DFT results

PBE+D3(BJ) predicts that 1T-PtSe2 (space group P-3m1) (-2% biaxial strain in the (0001) plane) has a perpendicular strain ε⊥ along the (0001) normal of 2.980 %. WC predicts that Cd2SeTe (space group R3m) has a ΔEf of -0.44 eV atom⁻¹.